DFT-HSE06 run on PtAg₈ (I4/mmm) finished: N(E) within ~0.2 eV of EF = 0.211 states/eV per atom
DFT-PBEsol run on Ti₂IrRhNi₂Al₂ (P4̄m2), neutral Ti-on-Al antisite defect, 32-atom cell finished: N(E) within ~0.4 eV of EF = 0.814 states/eV per atom
BLYP run on TaPdCu₄ (F4̄3m) finished: N(E) within ~0.4 eV of EF = 0.465 states/eV per atom
mBEEF run on Nb3Ru (Cmcm), (010) surface, 9.0 Å film finished: N(E) within ~0.2 eV of EF = 1.014 states/eV per atom
DFT-PBEsol run on L12 Pt₃Sn, substitutional Pb on the Sn site, 1 in 8 finished: substitutional energy = 1.29 eV
OFR2 run on MgB2S4 (I4/m) finished: calculated energy gap = 2.25 eV
DFT-r2SCAN run on (001) Sr₂OPo surface (P4/nmm), 9.5 Å film finished: calculated Eg (direct) = 2.603 eV
mBEEF run on CoAgAl₂ (Fm3̄m), neutral Co-on-Ag antisite defect, 32-atom cell, from the pure elements (remark: doubtful: it includes the strain energy of another functional's geometry) finished: E_form = -1.43 eV
DD-r²SCANH+SOC run on SrCaZnPAs (Cmc2₁) finished: calculated largest Eg near the Fermi energy = 1.616 eV, calculated energy gap between occupied and unoccupied states = 1.616 eV
DFT-r2SCAN run on Cd₅STe₄ (Cm), substitutional Tl on the Cd site (site 1 of 5), 1 in 15 finished: unit-cell parameter a = 7.917 Å, unit cell dimension b = 4.570 Å, lattice parameter c = 18.86 Å, avg. dopant–NN distance (4 neighbors) = 2.915 Å, relative change in mean atomic volume = 1.608 %
PBEsol+DMFT run on CoPt₉Sn₂ (P4/mmm), neutral Co-on-Sn antisite defect, 24-atom cell (remark: not the ground state) finished: maximum PM-phase persistent d-shell moment = 1.936 μB, largest instantaneous d-shell moment m_inst = 2.099 μB
DFT-r2SCAN run on ZnInAsTe (R3m) finished: formation enthalpy = -0.47 eV/atom